DFT results

transition state in the aqueous cleavage of the Zr-N bond of ZrF3-NHZr(OH)3 (a cluster model of the oxidised surface of a nitride of Zr) by OH⁻, 3 further explicit waters, etchant at 1 mol/L, hydrolysis; at this point: Zr-N breaks by ωB97M-V/SMD//B3LYP-D4 → Zr-N WBO (bond to leaving group) 0.04, IAO net charge q(Zr) of the central atom 1.84 e, IAO charge q(N) of the leaving atom -1.00 e
the first intermediate in the aqueous cleavage of the Zr-N bond of Zr(OH)3-NH2 (a cluster model of the oxidised surface of a nitride of Zr) by HF2⁻, 3 further explicit waters, etchant at 1 mol/L, a path on which the metal first binds the new group; at this point: with the bond whole and a new group other than water on the metal by ωB97M-V/SMD//B3LYP-D4 → Zr-N WBO (bond to leaving group) 0.30, IAO net charge q(Zr) of the central atom 1.71 e, IAO charge q(N) of the leaving atom -0.81 e, Zr-F WBO (newly formed bond) 0.54